(110) PtPd₄ surface (space group I4/m), 8.7 Å thick layer | HSE06 hybrid DFT (remark: doubtful: it includes the strain energy of another functional's geometry) | surface energy 1.57 J/m2
Ti₃S (space group Cmcm) | optB86b-vdW | density of states within about 0.4 eV of the Fermi level 0.844 states/eV per atom
(100) MgH₂OCl₂ surface (space group Pnma), 4.4 Å thick layer | r2SCAN meta-GGA | electron affinity 1.95 eV
Ba₂YInSe₅ (space group P2₁), Te_Se (next to 1 Y), substituted fraction x = 1/20 | PET-OMat-S (machine-learned potential) | substitution energy 0.79 eV